Computed values

Q: What does r²SCAN give for TaPt2Zn (P4/mmm)?
A: The width of hyperbolic range is 0.00 eV and the mean interband ε2 from 800 to 2500 nm is 31.